{"formula": "Cu4Ag5", "sg": "I4/mmm", "case": "(110) facet, 8.0 Å slab", "xc": "DFT (PBEsol)", "work function [eV]": 4.53}